According to r2SCAN, Si3GeO8 [Pmmm] (+1.5% uniaxial strain along [100]) has a maximum first-shell bond length around oxygen of 1.877 angstrom and a strain averaged over the two transverse directions of -0.450 %.

According to PBE, cadmium zinc oxide (CdZn2O3) [Cm] (+2.25% uniaxial strain along [100]) has a maximum first-shell bond length around oxygen of 2.234 angstrom and a strain averaged over the two transverse directions of -0.842 %.

At the PBEsol level, Pb2SbVO6 [Pmm2] (-0.5% uniaxial strain along [010]) shows a maximum first-shell bond length around oxygen of 2.100 angstrom and a strain averaged over the two transverse directions of 0.150 %.

According to LDA, RbVCrO6 [Imma] (at 4 GPa) has a maximum first-shell bond length around oxygen of 1.816 angstrom and a dilatation ΔV/V of -2.719 %.

According to PBEsol, WTiO4 [Cmmm] (+1% biaxial strain in the (010) plane) has a maximum first-shell bond length around oxygen of 2.020 angstrom and a strain perpendicular to the (010) plane of -0.421 %.

According to PBEsol, lanthanum lutetium tantalum oxide (LaLuTa2O8) [C2] (-1.2% biaxial strain in the (100) plane) has a maximum first-shell bond length around oxygen of 1.961 angstrom and a strain perpendicular to the (100) plane of 0.961 %.

At the PBE level, strontium stannate [Imma] (+0.8% uniaxial strain along [100]) shows a maximum first-shell bond length around oxygen of 2.094 angstrom and a strain averaged over the two transverse directions of -0.179 %.

At the PBEsol level, HfTi2VO8 [Pmmm] (-3% uniaxial strain along [001]) shows a maximum first-shell bond length around oxygen of 2.029 angstrom and a strain averaged over the two transverse directions of 0.429 %.

According to PBE, europium strontium oxide (EuSrO2) [P2/m] (+1.2% uniaxial strain along [001]) has a maximum first-shell bond length around oxygen of 2.611 angstrom and a strain averaged over the two transverse directions of -0.280 %.

At the PBE level, strontium niobium ruthenium oxide (Sr3NbRu2O9) [Cmmm] (-2% biaxial strain in the (001) plane) shows a maximum first-shell bond length around oxygen of 2.032 angstrom and a strain perpendicular to the (001) plane of 1.499 %.

According to PBE, HZO [Pc] (-1.5% biaxial strain in the (100) plane) has a maximum first-shell bond length around oxygen of 2.258 angstrom and a strain perpendicular to the (100) plane of 1.109 %.

At the PBE level, tantala [Pmmn] (-0.5% biaxial strain in the (001) plane) shows a maximum first-shell bond length around oxygen of 2.210 angstrom and a strain perpendicular to the (001) plane of 0.284 %.

According to PBEsol, NbWO4 [Cmmm] has a maximum first-shell bond length around oxygen of 2.065 angstrom.

According to PBE, titanium vanadium oxide (TiVO4) [Cmmm] (-3% uniaxial strain along [001]) has a maximum first-shell bond length around oxygen of 2.036 angstrom and a strain averaged over the two transverse directions of 0.958 %.

According to PBE, SnGeO4 [Cmmm] (+2% biaxial strain in the (001) plane) has a maximum first-shell bond length around oxygen of 2.159 angstrom and a strain perpendicular to the (001) plane of -1.246 %.

According to PBEsol, zirconium molybdenum oxide (ZrMoO5) [Pm] (-1% biaxial strain in the (010) plane) has a maximum first-shell bond length around oxygen of 2.132 angstrom and a strain perpendicular to the (010) plane of 0.153 %.